1. rhombohedral ErAl₃(BO₃)₄ (R32, No. 155), negative charge carriers (e⁻): r2SCAN with spin–orbit coupling Seebeck coefficient at 600 K (doping 1e+18 per cm³) -760 μV/K, Seebeck coefficient at 600 K (doping 1e+19 per cm³) -562 μV/K, Seebeck coefficient at 600 K (doping 1e+20 per cm³) -364 μV/K, Seebeck coefficient at 600 K (doping 1e+21 per cm³) -165 μV/K
2. rhombohedral KZn₄P₃ (R-3m, No. 166), negative charge carriers (e⁻): HSE06 with spin–orbit coupling Seebeck coefficient at 600 K (doping 1e+18 per cm³) -651 μV/K, Seebeck coefficient at 600 K (doping 1e+19 per cm³) -453 μV/K, Seebeck coefficient at 600 K (doping 1e+20 per cm³) -256 μV/K, Seebeck coefficient at 600 K (doping 1e+21 per cm³) -70 μV/K
3. monoclinic Ba₄Bi₂O (P2₁/m, No. 11), negative charge carriers (e⁻): r2SCAN with spin–orbit coupling (remark: The undoped crystal's own electrons and holes change the coefficient by 10 μV/K or more up to 10¹⁹ per cm³ at 900 K, and the second set's often at heavier doping and lower temperature too. Those values hang on the gap, and on giving electrons and holes the same relaxation time. r2SCAN usually makes a gap too narrow. HSE06 gives these bands a gap of 0.61 eV) Seebeck coefficient at 600 K (doping 1e+18 per cm³) -506 μV/K, Seebeck coefficient at 600 K (doping 1e+19 per cm³) -322 μV/K, Seebeck coefficient at 600 K (doping 1e+20 per cm³) -162 μV/K, Seebeck coefficient at 600 K (doping 1e+21 per cm³) -41 μV/K
4. monoclinic TaAs₂ (C2/m, No. 12), negative charge carriers (e⁻): r2SCAN with spin–orbit coupling (remark: The undoped crystal's own electrons and holes change the coefficient by 10 μV/K or more up to 10²⁰ per cm³ at 300 K, up to 10²⁰ at 600 K and up to 10²⁰ at 900 K, and the second set's often at heavier doping and lower temperature too. Those values, of which some even have their sign reversed, hang on the overlap, and on giving electrons and holes the same relaxation time. r2SCAN can close a real gap. HSE06 gives these bands no gap) Seebeck coefficient at 600 K (doping 1e+18 per cm³) -15 μV/K, Seebeck coefficient at 600 K (doping 1e+19 per cm³) -17 μV/K, Seebeck coefficient at 600 K (doping 1e+20 per cm³) -37 μV/K, Seebeck coefficient at 600 K (doping 1e+21 per cm³) -52 μV/K
5. orthorhombic CdSeO₄ (Pmn2₁, No. 31), negative charge carriers (e⁻): r2SCAN with spin–orbit coupling Seebeck coefficient at 600 K (doping 1e+18 per cm³) -450 μV/K, Seebeck coefficient at 600 K (doping 1e+19 per cm³) -256 μV/K, Seebeck coefficient at 600 K (doping 1e+20 per cm³) -95 μV/K
6. hexagonal NdPdAs (P6₃/mmc, No. 194), negative charge carriers (e⁻): DFT-HSE06 Seebeck coefficient at 600 K (doping 1e+18 per cm³) -14 μV/K, Seebeck coefficient at 600 K (doping 1e+19 per cm³) -14 μV/K, Seebeck coefficient at 600 K (doping 1e+20 per cm³) -18 μV/K, Seebeck coefficient at 600 K (doping 1e+21 per cm³) -42 μV/K
7. Sr2Ti7O16 (R-3), holes: HSE06 with spin–orbit coupling Seebeck coefficient at 600 K (doping 1e+18 per cm³) 795 μV/K, Seebeck coefficient at 600 K (doping 1e+19 per cm³) 597 μV/K, Seebeck coefficient at 600 K (doping 1e+20 per cm³) 399 μV/K, Seebeck coefficient at 600 K (doping 1e+21 per cm³) 206 μV/K
8. melilite-type Sr₂ZnGe₂OS₆, valence-band holes: r2SCAN with spin–orbit coupling Seebeck coefficient at 600 K (doping 1e+18 per cm³) 763 μV/K, Seebeck coefficient at 600 K (doping 1e+19 per cm³) 565 μV/K, Seebeck coefficient at 600 K (doping 1e+20 per cm³) 367 μV/K, Seebeck coefficient at 600 K (doping 1e+21 per cm³) 171 μV/K
9. BiSbTe3 (P21/m), holes: r2SCAN with spin–orbit coupling (remark: The undoped crystal's own electrons and holes change the coefficient by 10 μV/K or more up to 10¹⁸ per cm³ at 300 K, up to 10²⁰ at 600 K and up to 10²⁰ at 900 K, and the second set's often at heavier doping and lower temperature too. Those values, of which some even have their sign reversed, hang on the gap, and on giving electrons and holes the same relaxation time. r2SCAN usually makes a gap too narrow. HSE06 gives these bands a gap of 0.33 eV) Seebeck coefficient at 600 K (doping 1e+18 per cm³) -26 μV/K, Seebeck coefficient at 600 K (doping 1e+19 per cm³) 76 μV/K, Seebeck coefficient at 600 K (doping 1e+20 per cm³) 259 μV/K, Seebeck coefficient at 600 K (doping 1e+21 per cm³) 98 μV/K
10. tetragonal Pb₉TiO₁₁ (P4, No. 75), valence-band holes: r2SCAN with spin–orbit coupling Seebeck coefficient at 600 K (doping 1e+18 per cm³) 693 μV/K, Seebeck coefficient at 600 K (doping 1e+19 per cm³) 495 μV/K, Seebeck coefficient at 600 K (doping 1e+20 per cm³) 298 μV/K, Seebeck coefficient at 600 K (doping 1e+21 per cm³) 107 μV/K
11. rhombohedral CdGaAsS (R3m, No. 160), negative charge carriers (e⁻): HSE06 with spin–orbit coupling Seebeck coefficient at 600 K (doping 1e+18 per cm³) -282 μV/K, Seebeck coefficient at 600 K (doping 1e+19 per cm³) -116 μV/K
12. orthorhombic Bi₂GeO₅ (Cmc2₁, No. 36), valence-band holes: HSE06 with spin–orbit coupling Seebeck coefficient at 600 K (doping 1e+18 per cm³) 752 μV/K, Seebeck coefficient at 600 K (doping 1e+19 per cm³) 554 μV/K, Seebeck coefficient at 600 K (doping 1e+20 per cm³) 358 μV/K, Seebeck coefficient at 600 K (doping 1e+21 per cm³) 180 μV/K
13. hexagonal Ba₃Sb₂P (P-62m, No. 189), negative charge carriers (e⁻): HSE06 with spin–orbit coupling Seebeck coefficient at 600 K (doping 1e+18 per cm³) -551 μV/K, Seebeck coefficient at 600 K (doping 1e+19 per cm³) -360 μV/K, Seebeck coefficient at 600 K (doping 1e+20 per cm³) -186 μV/K, Seebeck coefficient at 600 K (doping 1e+21 per cm³) -46 μV/K
14. gunningite (ZnSO₄·H₂O), negative charge carriers (e⁻): HSE06 with spin–orbit coupling Seebeck coefficient at 600 K (doping 1e+18 per cm³) -493 μV/K, Seebeck coefficient at 600 K (doping 1e+19 per cm³) -298 μV/K, Seebeck coefficient at 600 K (doping 1e+20 per cm³) -124 μV/K
15. rhombohedral NaErS₂ (R-3m, No. 166), negative charge carriers (e⁻): r2SCAN with spin–orbit coupling Seebeck coefficient at 600 K (doping 1e+18 per cm³) -626 μV/K, Seebeck coefficient at 600 K (doping 1e+19 per cm³) -428 μV/K, Seebeck coefficient at 600 K (doping 1e+20 per cm³) -236 μV/K, Seebeck coefficient at 600 K (doping 1e+21 per cm³) -84 μV/K
16. chalcopyrite BeSiAs2 (I-42d), holes: HSE06 with spin–orbit coupling Seebeck coefficient at 600 K (doping 1e+18 per cm³) 560 μV/K, Seebeck coefficient at 600 K (doping 1e+19 per cm³) 364 μV/K, Seebeck coefficient at 600 K (doping 1e+20 per cm³) 188 μV/K, Seebeck coefficient at 600 K (doping 1e+21 per cm³) 72 μV/K